Calculated properties

compound, symmetry, system, theory, remark, result
CuZr4Mg, No. 123, -, EAM (force field), -, bulk modulus K 97 GPa
PtCs2H4 (100), No. 136, film thickness 15.2 Å, PET-OMAD-S+D3(BJ) (machine-learned potential), -, surface energy per unit area 0.3 J m⁻²
PdRh3, No. 139, "neutral Rh monovacancy (site 2 of 2), supercell of 32 atoms, under palladium-rich conditions", DFT-PBEsol, doubtful, defect formation energy 1.8 eV
Mg8SiSn3, -, "(111) film, about 12 Å thick, with Zn for the outermost Mg", DFT-PBEsol, -, E_vac − EF 4.6 eV